Simulation summary

Formula, Case, Functional, Remark, Result
two-atom system of uncharged Cu and Ta in free space, "lowest electronic state found, relative to the separated-atom limit", scalar-relativistic Hartree-Fock, not checked against measurements, interaction energy ΔE_int at 0.8 Å 407.9 eV; interaction energy ΔE_int at 0.9 Å 239.0 eV
two-atom system of uncharged Ti and Y in free space, "lowest electronic state found, relative to the separated-atom limit", scalar-relativistic CCSD(T), not checked against measurements, interaction energy ΔE_int at 1.4 Å 21.25 eV; interaction energy ΔE_int at 1.5 Å 13.12 eV; interaction energy ΔE_int at 1.6 Å 7.803 eV